revTPSS run on CdIn2Se4 (space group I-42m), (101) surface, 15.9 Å film finished: calculated lowest direct bandgap = 1.021 eV; vs experimental value: bulk CdIn2Se4 (α, P-42m): smallest direct gap 1.73 eV (absorption edge)
vdW-DF-cx run on monoclinic Y2Sc3N5 (space group C2/m) finished: E_form = -2.25 eV atom⁻¹